HSE gives tetragonal SrCa2NAs (P4/mmm) a ρ_calc of 3.688 g/cm3, an average nearest-neighbour interatomic distance of 2.615 angstrom, a lattice constant a of 4.776 angstrom, a unit-cell parameter c of 5.068 angstrom and an average of the 12 shortest interatomic distances from the As site of 3.447 angstrom.
r2SCAN+rVV10 gives orthorhombic CaGaAlS4 (Cmcm) a CBM effective mass of 0.48 m₀.
GFN1-xTB (tight binding) gives GaAlP2 (I-42d) a volume per atom of 21.9 A^3/atom.
r2SCAN+D3(BJ) gives P2Se (P21/m) (-0.75% biaxial strain in the (001) plane) (remark: without LO-TO splitting) a highest Γ-point phonon frequency of 467 cm^-1.
r²SCAN gives tetragonal LiIn3As2Te2 (P-4m2) an E_form of -0.58 eV/atom.
GGA-PBEsol gives rhombohedral ordered In0.8Ga0.2P0.4Sb0.6 (R3m) (-1% biaxial strain in the (0001) plane) a volume per atom of 29.1 A^3/atom.
GGA-PBEsol predicts that monoclinic Sr2In3Sn (Cm) has an electronic DOS in a window of about ±0.2 eV centered on the Fermi energy of 0.430 states/eV per atom, a VRH shear modulus G of 19.46 GPa, a polycrystalline Young's modulus (Hill) of 50.17 GPa, a directionally averaged bare plasma frequency of 3.308 eV, a (ρλ)_avg over directions of 24.84 10⁻¹⁶ Ω m² and a ν_VRH of 0.289.
HSE06+D3 predicts that trigonal LiI (P-3m1) (-1% uniaxial strain along [1-100]) has a theoretical Eg (direct) of 5.232 eV, an E(ε) − E(0) of 0.138 meV/atom and a longitudinal stress in uniaxial tension (+) or compression (−) of -0.121 GPa. In the lab, unstrained LiI (NaCl structure, Fm-3m) shows a band gap of 6.1 eV.